Calculated properties

HSE06 ΔSCF run on SiO₂/strained-Si₀.₇₅Ge₀.₂₅(110) (in-plane lattice constant of Si), Si atom (bonded to 3 Si at 2.37 to 2.40 Å and 1 Ge at 2.39 Å; 2.5 Å into the Si0.75Ge0.25 from the interface) in a stack (remark: atoms' shifts narrowly missed their lab check; one small model of the interface; the frozen core made Si's shifts 12% too large in test molecules) finished: core-level Si 2p binding-energy shift (relative to the mean line inside the Si0.75Ge0.25) = 0.14 eV
r²SCAN on r²SCAN+rVV10 geometries run on clean Ru(0001), S atom (bonded to 2 O, and to Ru of the surface) of intact adsorbed SO2, coverage 0.99 × 10¹⁴ cm⁻² finished: Bader charge of S (ground state) = 1.52 e, Bader charge of S (with the core hole, counting its charge) = 1.04 e, adsorbate's gain of Bader electrons with the core hole (which overstates the charge transfer) = 0.83
r²SCAN+rVV10 run on adsorbed SF₄ on amorphous Al₂O₃ at an OH coverage of 7.2 groups per nm², molecular adsorbate, areal density 0.90 nm⁻² (remark: partly dissociated, with a bond stretched by over 18%; one small patch, and a learned potential made the glass; the surface is metastable, as it has a lower form; at best metastable, as a reacted form is lower in r2SCAN+rVV10) finished: net Bader charge on the adsorbate = -0.09 e, vacuum level shift on adsorption = -0.51 eV
rev-vdW-DF2 run on elementary step SiClI₂* → SiClI* + I* on the Ru/Si-terminated (110) surface of RuSi in the CsCl structure type finished: Si-I distance in the transition state (breaking bond) = 3.27 Å, magnitude of the transition state's imaginary frequency (rigid slab) = 10 cm-1, net Bader charge on the adsorbate in the transition state = -0.06 e, zero-point correction to the forward barrier = -0.01 eV
HSE06-D3(BJ)//r²SCAN+rVV10 with a CCSD(T) cluster correction run on OH-terminated α-quartz SiO₂(0001) (geminal silanols, 9.7 OH/nm²), etch step (*O)2SiF2 + HBr(g) → (*O)SiBrF2 + *OH (HBr breaking the Si-O back bond), 1.44 nm² slab model (remark: r2SCAN+rVV10 missed its lab check on barriers) finished: activation barrier (from the adsorbed state) = 1.95 eV, transition-state energy (relative to the separated reactants) = 1.44 eV, reverse barrier = 0.64 eV
PBE0-D3(BJ)//ωB97X-D3(BJ) run on gas-phase ion-pair formation e⁻ + GeMe3(SiCl3) → GeMe3⁺ + SiCl3⁻ + e⁻ (remark: not checked against measurements) finished: thermochemical threshold energy at 0 K = 6.75 eV
PBE0-D3(BJ) run on gaseous WO2Me2 finished: dipole moment = 3.85 D, HOMO energy = -8.76 eV, calculated HOMO-LUMO gap = 6.38 eV, zero-point energy = 201.7 kJ/mol, standard entropy at 298 K = 364 J/(mol K), harmonic wavenumber of the strongest infrared band = 1017 cm-1
TASK run on substitutional Zn on an Al site near the amorphous Al₂O₃/amorphous InGaZn₄O₇ interface, a-Al₂O₃ side, 5.2 Å from interface 1, site with 4 O nearest neighbors (remark: one site in one model; one charge is only metastable; the glass itself may hold the carrier; the same calculation in HSE06 missed its lab check) finished: transition level above valence band of amorphous InGaZn4O7 (+1/0) = -0.18 eV, transition level above valence band of amorphous InGaZn4O7 (+1/-1) = -0.13 eV, transition level above valence band of amorphous InGaZn4O7 (0/-1) = -0.09 eV
ωB97M-V/SMD//B3LYP-D4 run on the second intermediate in the aqueous cleavage of the Si-Si bond of Si(SiH3)(OH)2-SiH3 (a cluster model of silicon) by F⁻ with NH4⁺, 3 further explicit waters, etchant at 1 mol/L, its parts already together, associative path; at this point: with the bond broken and a new group on the center finished: intrinsic atomic orbital charge on the central Si = 1.56 e, intrinsic atomic orbital charge on the leaving Si = -0.22 e, Si-F Wiberg bond order (new bond) = 0.60
harmonic transition-state theory on optB88-vdW//rev-vdW-DF2 run on the reaction CH3CCHC(CH2)O* → CH3CCHC(CH)O* + H* on Mo(321) (remark: the same calculation in rev-vdW-DF2 missed its lab check on barriers) finished: log10 of the forward rate constant in s⁻¹ (200 °C) = 5.1, log10 of the forward rate constant in s⁻¹ (300 °C) = 6.5, log10 of the forward rate constant in s⁻¹ (400 °C) = 7.5, log10 of the backward rate constant in s⁻¹ (300 °C, per site at unit coverages) = 2.6
dielectric-dependent range-separated hybrid r²SCAN run on Re on Mo's site beside an adatom of H in free-standing monolayer 2H-MoS2 finished: most stable charge with Fermi level in mid gap = 0.00 e, highest stable charge = 2 e, lowest stable charge = 0.00 e
ωB97M-V/SMD//B3LYP-D4 run on initial intermediate in aqueous-phase Zr–O bond breaking by H₃PO₄ in the Zr(OH)₃–OZr(OH)₃ cluster model of ZrO₂, 3 further explicit waters, etchant at 1 mol/L, a path on which the metal first binds the new group; at this point: with the bond whole and a new group other than water on the metal finished: Zr-O Wiberg bond order (bond to the leaving group) = 0.86, intrinsic atomic orbital charge on the central Zr = 1.70 e, intrinsic atomic orbital charge on the leaving O = -0.81 e